compound & space group & theory & calculated bandgap energy [eV] \\
\hline
orthorhombic TiV3Mn6Fe8Si6 & Pmmm & DFT (r2SCAN) & 0.00 \\